DFT results

compound  symmetry  case  functional  remark  E_bind (N_O^•••• + H_i^• ⇌ (N_O-H_i)^•••••, positive = bound) [eV]
rutile SnO2  P42/mnm  N on O's site next to interstitial H  PBE0  N_O–H_i(+5) may not be converged; the host may rearrange around N_O–H_i(+5); N_O(+4) may not be converged; the host may rearrange around N_O(+4)  -1.05